crystal	symmetry	case	method	remark	result
rhombohedral Be2 Mg5 Se3 Te4	R3m, No. 160	-	HSE06	-	enthalpy of formation -0.99 eV per atom
MgCd2Te3	C2	-	optB88-vdW	-	calculated min. direct gap 0.843 eV
tetragonal Hg-Cu compound HgCu5	P4/mmm, No. 123	-	RPA@r2SCAN	-	energy relative to the P-62m phase 2.68 meV atom⁻¹
tetragonal MgScAlTe4 (magnesium scandium aluminum telluride)	I-4, No. 82	ε_[110] = +0.5%, uniaxial	HSE06	-	calculated energy gap 2.16 eV
tetragonal Cr7Si (chromium silicide)	I4/mmm, No. 139	-	r2SCAN	-	mass per unit volume 7.247 g/cm³; mean nearest-neighbour distance 2.409 Å; lattice constant a 3.998 Å; c-axis lattice parameter 11.24 Å; average nearest-neighbor distance at the 8-coordinate Cr site 2.441 Å
triclinic C14H10N4O4	P-1, No. 2	pressure: 1 GPa	LDA	-	calculated min. direct gap 2.405 eV
orthorhombic Cu-Ag compound CuAg	Pmma, No. 51	-	MACE-MPA-0 (machine-learned potential)	-	Voigt–Reuss–Hill shear modulus 21.86 GPa; Young's modulus E in the Hill approximation 61.23 GPa; Poisson's ratio (Voigt–Reuss–Hill average) 0.401; speed of sound (longitudinal, polycrystalline) 3.738 km s⁻¹; polycrystalline shear wave velocity 1.522 km s⁻¹; elastic Debye temperature θ_D 207.7 K
orthorhombic Ir-Pt-Ni-Al compound IrPt2NiAl4	Cmmm, No. 65	-	PBEsol	-	mean density of states in a window of roughly ±0.2 eV centred on E_F 0.346 states/eV per atom
hexagonal La-Cu-Al compound LaCuAl	P-6m2, No. 187	-	optB88-vdW	-	mean density of states in a window of roughly ±0.2 eV centred on E_F 1.052 states/eV per atom; average Fermi velocity 2.777 10⁵ m/s; Voigt–Reuss–Hill shear modulus 20.39 GPa; Young's modulus E in the Hill approximation 55.10 GPa; elastic tensor component C11 114.5 GPa; elastic tensor component C12 53.33 GPa
monoclinic C10H4Cl4N2O2	C2/c, No. 15	pressure: 4.5 GPa	r2SCAN+D3(BJ)	-	lowest optical phonon frequency at Γ (imaginary shown as negative) 34.22 cm-1
cubic I1 Li6 O5 P1	F-43m, No. 216	biaxially strained by +2% in the (001) plane	r2SCAN	doubtful	direction-averaged hole mass m_h (harmonic mean) 3.328 m_e
tetragonal CrS2 (chromium sulfide)	I-42d, No. 122	-	LDA	doubtful: it includes the strain energy of another functional's geometry	enthalpy of formation -0.37 eV per atom
C4H8N10O8	P-1	at 1 GPa	rVV10	-	lowest optical phonon frequency at Γ (imaginary shown as negative) 52.84 cm-1
monoclinic C2 Hg1 N2 Se2	P2_1/c, No. 14	ε_[010] = -3%, uniaxial	HSE06+D3	-	volume 22.3 Å³ per atom
YNiSb	F-43m	+1.6% biaxial strain in the (001) plane	SCAN	-	calculated min. direct gap 1.216 eV
monoclinic Cu1 Ga2 Li1 S2 Se2	C2, No. 5	-	PBEsol+D3	-	enthalpy of formation -0.83 eV per atom
enargite-type Cu3PSe4	-	-	r2SCAN	-	longest Cu–neighbour distance in the first coordination sphere 2.435 Å
hexagonal Ti3ZrBi2P2 (titanium zirconium bismuth phosphide)	P-6m2, No. 187	23% unlike-species pairs, P3m1 ordering	PBEsol	-	Voigt–Reuss–Hill shear modulus 62.01 GPa; Young's modulus E in the Hill approximation 157.6 GPa; maximum zone-centre vibrational frequency of the computational cell 411.0 cm-1; Poisson's ratio (Voigt–Reuss–Hill average) 0.270; speed of sound (longitudinal, polycrystalline) 5.026 km s⁻¹; polycrystalline shear wave velocity 2.819 km s⁻¹
tetragonal Ba1 Li2 O4 Si1	I-42m, No. 121	constrained to the Li2BaGeO4 lattice	DD-r2SCANH	-	calculated min. direct gap 7.984 eV
tetragonal ordered Ta0.5Nb0.5Se4	P422, No. 89	-	r2SCAN	-	mass per unit volume 6.565 g/cm³; mean nearest-neighbour distance 2.567 Å; lattice constant a 5.962 Å; c-axis lattice parameter 6.444 Å; average nearest-neighbor distance at the 5-coordinate Se site 2.797 Å
In3Al2B3P8	P222	+2% biaxial strain in the (010) plane, other dimensions held	HSE06	-	calculated min. direct gap 1.432 eV
orthorhombic La-Au compound LaAu2	Cmmm, No. 65	-	r2SCAN	-	calculated energy gap 0.00 eV
Ir2PtAl3	Cmmm	-	MACE-MPA-0 (machine-learned potential)	-	lowest optical phonon frequency at Γ (imaginary shown as negative) 72.84 cm-1
ordered W0.5Mo0.5O3	-	nanosheet, +1% in-plane biaxial strain	PBE0@PBE	doubtful	electron affinity 6.57 eV